Calculated properties

crystal	system	functional	remark	log10 of the uptake selectivity for W(110) over Si3N4 (ratio of rates) at 150 °C	log10 of the uptake selectivity for W(110) over Si3N4 (ratio of rates) at 250 °C
W(110) (bare) against a-Si3N4 terminated by NH2 at 4.3 per nm² and NH at 4.3 per nm²	initial uptake of Mo(CO)6 after the inhibitor 3-hexyne (100 Pa; a full layer wherever it stays), precursor pressure at the surface 10 Pa	transition-state theory on rev-vdW-DF2//r2SCAN+rVV10 (no better than guessing on published processes)	this method missed its lab check on sticking probabilities; first steps on ideal surfaces, not a film's selectivity; one patch of a glass that a learned potential made; the slab has a lower form; this approach missed its lab check on selectivity; uptake on W(110) is rough	-18.1	-15.5